Simulation summary

Task: estimate the HSE06 result for the C_{O} defect in α-quartz silicon dioxide (P3221) (remark: this charge state isn't settled).
Answer: distance from the C atom to its nearest neighbour, Si (charge -1) 1.74 Å, displacement of the C atom from the lattice site (charge -1) 0.37 Å, distance from the C atom to its nearest neighbour, Si (charge -2) 1.75 Å and displacement of the C atom from the lattice site (charge -2) 0.46 Å

Task: estimate the HSE06 result for the C_{N} defect in β-silicon nitride (P63/m) (on the 2c site with 3 Si neighbours at a mean 1.73 Å).
Answer: distance from the C atom to its nearest neighbour, Si (charge 0) 1.81 Å and displacement of the C atom from the lattice site (charge 0) 0.00 Å